Calculated properties

gaseous CH2tBu, name: neopentyl radical
functional: ωB97M-V//ωB97X-D3(BJ)
change in the cation's energy on relaxing from the neutral's geometry (the cation is rearranged): -1.77 eV

gaseous CoCl2(NH3), name: amminedichlorocobalt
functional: ωB97M-V//ωB97X-D3(BJ)
change in the cation's energy on relaxing from the neutral's geometry: -0.33 eV
change in the anion's energy on relaxing from the neutral's geometry (the anion is in loosely held pieces): -0.31 eV

gaseous Ru(acac)(CO), name: (acetylacetonato)(carbonyl)ruthenium
functional: ωB97M-V//ωB97X-D3(BJ)
change in the cation's energy on relaxing from the neutral's geometry: -0.45 eV

gaseous V(NH2)2, name: diamidovanadium
functional: ωB97M-V//ωB97X-D3(BJ)
change in the cation's energy on relaxing from the neutral's geometry: -0.31 eV

gaseous Mo(iPrCp)H2, name: dihydrido(isopropylcyclopentadienyl)molybdenum
functional: ωB97M-V//ωB97X-D3(BJ)
change in the cation's energy on relaxing from the neutral's geometry (the cation is rearranged): -1.32 eV

gaseous YCl3(CO), name: carbonyltrichloroyttrium
functional: ωB97M-V//ωB97X-D3(BJ)
change in the cation's energy on relaxing from the neutral's geometry: -0.95 eV
change in the anion's energy on relaxing from the neutral's geometry: -0.96 eV

gaseous SnO(OH)2, name: dihydroxooxotin
functional: ωB97M-V//ωB97X-D3(BJ)
change in the cation's energy on relaxing from the neutral's geometry: -0.43 eV
change in the anion's energy on relaxing from the neutral's geometry: -1.23 eV

gaseous MoCl2(PMe3), name: dichloro(trimethylphosphine)molybdenum
functional: ωB97M-V//ωB97X-D3(BJ)
change in the cation's energy on relaxing from the neutral's geometry: -0.51 eV